| Formula | Space group | Case | Method | Remark | Total magnetic moment difference (cell with one vacancy minus perfect cell) [μB] |
|---|---|---|---|---|---|
| Ir3Zn8 | C2/m | neutral Zn vacancy | r2SCAN | - | 0.00 |
| monoclinic Ca5Pt2 | C2/c, #15 | V_Pt^{0} center | r2SCAN | - | 0.00 |
| orthorhombic CsAgSe4 | P212121, #19 | V_Se^{0} center | r2SCAN+rVV10 | - | 0.00 |
| orthorhombic CaSnN2 | Pna21, #33 | V_N^{0} center | r2SCAN+rVV10 | - | 1 |
| tetragonal Sr2MnSbO6 | I4/m, #87 | V_Mn^{0} center | r2SCAN+U | - | -7 |
| ZnGa2S4 | P-42m | neutral Zn vacancy | r2SCAN | - | 0.00 |
| rhombohedral ZnMnF6 | R-3, #148 | V_Mn^{0} center | r2SCAN+U | - | -5 |
| orthorhombic KBePO4 | Pna21, #33 | V_O^{0} center | r2SCAN | - | 0.00 |
| monoclinic LaCuTeS | P21/c, #14 | V_Cu^{0} center | r2SCAN | - | 0.00 |
| orthorhombic Sc5Sb4Te | Immm, #71 | V_Te^{0} center | r2SCAN+rVV10 | - | 0.00 |
| triclinic CdBiSb | P1, #1 | V_Cd^{0} center | r2SCAN+rVV10 | - | 0.00 |
| trigonal Y3Zr2N4 | P-3m1, #164 | V_N^{0} center | r2SCAN | - | 0.07 |
| Ni2TiIn | Fm-3m | neutral Ni vacancy | r2SCAN | - | 0.00 |
| monoclinic Cu2ZnSiTe2S2 | C2, #5 | V_S^{0} center | r2SCAN | - | 0.00 |
| monoclinic Ge2SeS | P21/m, #11 | V_S^{0} center | r2SCAN | - | 0.00 |
| Lu2PtN2 | I4/mmm | neutral N vacancy | r2SCAN | - | 0.00 |
| CuMnO3 | P-1 | neutral O vacancy | r2SCAN | - | 2 |
| Ba3SmIr2O9 | P63/mmc | neutral O vacancy | r2SCAN | 4f moments left out | 4.55 |
| olivine-type Ca2SiS4 | - | V_S^{0} center | r2SCAN | - | 0.00 |
| rhombohedral TlYTe2 | R-3m, #166 | V_Te^{0} center | r2SCAN+rVV10 | - | 0.00 |
| orthorhombic Nb8Ga | Fmmm, #69 | V_Nb^{0} center | r2SCAN | - | 0.00 |
| triclinic Gd2V2O7 | P-1, #2 | Va_V^{0} center | r2SCAN+U | - | -5 |
| rhombohedral ZnGaAsS | R3m, #160 | V_Zn^{0} center | r2SCAN | - | 0.00 |
| delafossite CuCoO2 | R-3m, #166 | V_O^{0} center | r2SCAN | - | 0.00 |